First-principles data

[WC] ordered TiIn0.5Al0.5(110) in P4/mmm, No. 123, 4.1 Å film (remark: doubtful: it includes the strain energy of another functional's geometry): surface formation energy = 1.64 J/m^2
[DFT-PBEsol] In4CuPd(100) in I422, No. 97, 6.6 Å film (remark: doubtful): mean density of states in a window of roughly ±0.2 eV centred on EF = 0.448 states/eV per atom
[mBEEF] AlFeCr2(110) in F-43m, No. 216, 6.0 Å film (remark: doubtful): E_vac − EF = 4.83 eV
[DFT-r2SCAN] InNi2CoSb in P-6m2, No. 187: cell parameter a = 4.140 Å, unit-cell parameter c = 5.147 Å, density ρ = 8.976 g/cm^3, mean nearest-neighbour distance = 2.467 Å, minimum atomic pair distance r_min = 2.390 Å